Calculations on the recoil ejection of O from the surface of bare α-quartz SiO2(0001), closed by siloxane bridges (kick 25° from the outward normal at a random open azimuth to the O atom, which has 2 O-Si bonds to the surface and is outermost, 1.44 nm² cell at 0 K, one trajectory after a recoil of 11.57 eV) with r²SCAN molecular dynamics yield a kinetic energy of the O along the normal (at 5.47 fs) of 7.50 eV, a kinetic energy of the O along the normal (at 11.01 fs) of 4.11 eV, a kinetic energy of the O along the normal (at 20.35 fs) of 1.55 eV, a kinetic energy of the O along the normal (at 33.13 fs) of 0.95 eV, a kinetic energy of the O along the normal (at 50.49 fs) of 0.82 eV and a kinetic energy of the O along the normal (at 66.17 fs) of 0.79 eV.
With r²SCAN molecular dynamics, we obtain for the recoil ejection of O from the surface of fluorinated monoclinic HfO2(001), with 7.6 bridging F per nm² (single trajectory, O bonded to 2 Hf atoms of the slab and 0.21 Å lower than the highest atom, given 10.74 eV of kinetic energy along the outward normal, 1.06 nm² supercell, T = 0 K) a kinetic energy of the O along the normal (at 65.53 fs) of 0.84 eV.
With r²SCAN molecular dynamics, we obtain for the recoil ejection of O from the surface of bare amorphous InGaZnO4 (kick along the outward normal to the O atom, which has 1 O-In and 1 O-Ga bonds to the surface and is outermost, 1.16 nm² cell at 0 K, one trajectory after a recoil of 6.035 eV) (remark: a learned potential made the glass) a kinetic energy of the O along the normal (at 6.61 fs) of 4.39 eV, a kinetic energy of the O along the normal (at 15.31 fs) of 1.80 eV, a kinetic energy of the O along the normal (at 27.83 fs) of 1.06 eV, a kinetic energy of the O along the normal (at 44.16 fs) of 0.61 eV and a kinetic energy of the O along the normal (at 62.16 fs) of 0.43 eV.